GGA-PBEsol predicts that ReCr5 (Cmmm) has a density of states within about 0.2 eV of the Fermi level of 0.918 states/eV per atom.
MS0 gives VNbBr6 (Fm-3m, No. 225) a volume of 35.1 Å³ per atom.
rev-vdW-DF2 predicts that CrCu2Se4 (I-42m, No. 121) has a volume of 21.8 Å³ per atom.
rev-vdW-DF2 predicts that Bi2ZnTe (R3m, No. 160) (constrained to the ZnSb2Te lattice) has a shear modulus (Hill average) of 12.79 GPa, a Young's modulus (Hill average) of 35.17 GPa, an elastic constant C11 of 68.38 GPa, an elastic constant C12 of 39.29 GPa, an elastic constant C13 of 33.75 GPa and an elastic constant C33 of 72.55 GPa.
AM05 gives Mo6TaNb2 (C2/m, No. 12) (-3% strain applied along the [100] axis) a density of states within about 0.2 eV of the Fermi level of 0.510 states/eV per atom.
r²SCAN predicts that Al2Cu2AgNi3 (R3m, No. 160) (constrained to the Ni3AgCu2Sn2 lattice) has a calculated band gap of 0.00 eV.
GGA-PBEsol gives BiAg2LiSe4 (I-4, No. 82) a density of states within about 0.2 eV of the Fermi level of 0.393 states/eV per atom.
GGA-PBEsol gives CsGeTaS5 (P-1, No. 2) (biaxially strained by +1.2% in the (001) plane) a volume of 26.3 Å³ per atom.
r²SCAN gives AlInSe2 (C2/c, No. 15) (remark: without LO-TO splitting) a highest zone-center phonon of 424 cm⁻¹.
HSE06 gives Pb9Sb8S21 (C2/c, No. 15) (+2.25% [100]/[010] shear strain) a mean distance to the nearest neighbour of 2.536 Å, a shortest distance from S to its first shell of neighbours of 2.394 Å and a longest distance from S to its first shell of neighbours of 3.301 Å.
GGA-PBEsol predicts that BAl3N2P2 (P3m1, No. 156) has a calculated band gap of 0.00 eV.
r²SCAN gives Zr3MnPd4 (P4/mmm) (on the lattice of Ti3MnPd4) a density of states within about 0.2 eV of the Fermi level of 0.517 states/eV per atom.